DFT results

Calculations on the complex formed by a hydrogen interstitial and a niobium-for-zirconium substitution in monoclinic ZrO<sub>2</sub> [P2<sub>1</sub>/c] (charge +1, spin 1/2, about C1 symmetry, nucleus: Zr with 7 O at 2.05 to 2.26 Å, 3.41 Å from the atom with the most spin) with DD-PBE0 on HSE06 geometries (remark: hardly checked against measurements for such a metal; the isotropic part lacks core polarization) yield a ⁹¹Zr dipolar hyperfine term T (A∥ = a<sub>iso</sub> + 2T) of 0.50 MHz.